Computed values

1. MFM capacitor at 0 V (ferroelectric: Pca21 Hf0.5Zr0.5O2 (111), both electrodes: Pd (111)), 6 cation planes thick, ordered alloy, fcc Pd strained to fit the film, abrupt single-domain model, polarization counted from cubic fluorite, at the interface that the polarization points toward: r2SCAN+rVV10 (remark: not checked against measurements) surface density of contacts between the film's Hf and the electrode's Pd 13.3 per nm², minimum Hf(film)–Pd(electrode) interatomic distance d_min 2.87 Å, mean contact distance d(Hf_film–Pd_electrode) 3.25 Å